Calculations on InN6Sc2Y3 (space group Pmm2, No. 25) with DFT-HSE06 (remark: doubtful: it includes the strain energy of another functional's geometry) yield a ΔE_mix vs. Pmmm YScN2 and Pmmm YInN2 of 8.319 meV atom⁻¹.